{"formula": "As₂SeS₂(101) slab", "sg": "P2₁/c", "case": "terminated by AsSeS over As₂S₂", "xc": "r2SCAN+rVV10", "tensile surface stress averaged over directions [N/m]": 0.5}
{"formula": "Ni₂RhTe₆(101̄2) slab", "sg": "P3̄1m", "case": "terminated by half a plane of Te over half a plane of Te, Ni, half a plane of Te and Rh", "xc": "r2SCAN+rVV10", "tensile surface stress averaged over directions [N/m]": 0.6}
{"formula": "BaSrAuGe2Si", "sg": "Fmmm", "case": "(001) surface, ending in half a plane of Ba over 2 Ge", "xc": "r²SCAN", "tensile surface stress averaged over directions [N/m]": 0.8}
{"formula": "MgAl₂(103) slab", "sg": "I4₁/amd", "case": "terminated by MgAl₂ over MgAl₂, pattern: 2 of 2 that end so", "xc": "r²SCAN", "tensile surface stress averaged over directions [N/m]": 0.9}
{"formula": "Hf₂CuSi₄(001) slab", "sg": "Cmcm", "case": "terminated by Hf₂CuSi₄ over Hf₂CuSi₄", "xc": "r²SCAN", "tensile surface stress averaged over directions [N/m]": 1.4}
{"formula": "La₃Cu₄P₄O₂(101) slab", "sg": "I4/mmm", "case": "terminated by P over Cu and La", "xc": "r²SCAN", "tensile surface stress averaged over directions [N/m]": 0.9}
{"formula": "BaIr₂B₂(001) slab", "sg": "I4/mmm", "case": "terminated by half a plane of Ba over B", "xc": "r²SCAN", "tensile surface stress averaged over directions [N/m]": 0.5}
{"formula": "CsAgBr₂(001) slab", "sg": "Cmcm", "case": "terminated by CsAgBr₂ over CsAgBr₂", "xc": "r2SCAN+rVV10", "tensile surface stress averaged over directions [N/m]": 0.4}
{"formula": "Sc₂TiRh₅B₂(311) slab", "sg": "P4/mbm", "case": "terminated by half a plane of Rh over ScRhB", "xc": "r²SCAN", "tensile surface stress averaged over directions [N/m]": 2.1}
{"formula": "SrAg₂SnSe₂S₂(201̄) slab", "sg": "C2", "case": "terminated by half a plane of Sr over S", "xc": "r2SCAN+rVV10", "tensile surface stress averaged over directions [N/m]": 0.0}
{"formula": "Ni2GeSi", "sg": "P21/m", "case": "(10-1) surface, ending in Ge over Si", "xc": "r²SCAN", "tensile surface stress averaged over directions [N/m]": 2.9}
{"formula": "Mg₂RhZn(100) slab", "sg": "Cmcm", "case": "terminated by Mg over RhZn", "xc": "r²SCAN", "tensile surface stress averaged over directions [N/m]": 1.3}
{"formula": "MnAl2", "sg": "Cmcm", "case": "(131) surface, ending in MnAl2 over MnAl2", "xc": "r²SCAN", "tensile surface stress averaged over directions [N/m]": 1.6}
{"formula": "La₂Fe₂I(101̄4) slab", "sg": "P6₃/mmc", "case": "terminated by Fe₂I over 2 La", "xc": "r2SCAN+rVV10", "tensile surface stress averaged over directions [N/m]": 0.6}
{"formula": "Ag₂CuAsS₄(110) slab", "sg": "I4̄", "case": "terminated by half a plane of AgCu over S", "xc": "r²SCAN", "tensile surface stress averaged over directions [N/m]": 0.1}
{"formula": "SiTe₃(010) slab", "sg": "Pnma", "case": "terminated by Te over SiTe", "xc": "r2SCAN+rVV10", "tensile surface stress averaged over directions [N/m]": 0.6}
{"formula": "TlBi₂(101̄1) slab", "sg": "P6/mmm", "case": "terminated by Bi over Tl", "xc": "r2SCAN+rVV10", "tensile surface stress averaged over directions [N/m]": 0.5}
{"formula": "LaY₃S₆(001) slab", "sg": "P2₁/m", "case": "terminated by S over YS", "xc": "r²SCAN", "tensile surface stress averaged over directions [N/m]": 0.5}
{"formula": "Y₃Ni₄Al₂(010) slab", "sg": "C2/m", "case": "terminated by Y₃Ni₄Al₂ over Y₃Ni₄Al₂", "xc": "r²SCAN", "tensile surface stress averaged over directions [N/m]": 1.2}
{"formula": "SrNi₂Ge(101̄1) slab", "sg": "P6₃/mmc", "case": "terminated by half a plane of Ge over Ni", "xc": "r²SCAN", "tensile surface stress averaged over directions [N/m]": 0.5}
{"formula": "Cu2MgSiSe4", "sg": "Pmn21", "case": "(010) surface, ending in 2 Se over 2 Cu", "xc": "r²SCAN", "tensile surface stress averaged over directions [N/m]": 0.3}
{"formula": "Hf₃N₄(001) slab", "sg": "C2/m", "case": "terminated by N over Hf", "xc": "r²SCAN", "tensile surface stress averaged over directions [N/m]": -0.7}
{"formula": "LaZn₂Al(001) slab", "sg": "Cmcm", "case": "terminated by Zn over LaAl", "xc": "r²SCAN", "tensile surface stress averaged over directions [N/m]": 0.9}
{"formula": "Na₄CoO₄(101̄) slab", "sg": "P1̄", "case": "terminated by Na over NaO", "xc": "r2SCAN+U", "tensile surface stress averaged over directions [N/m]": 0.2}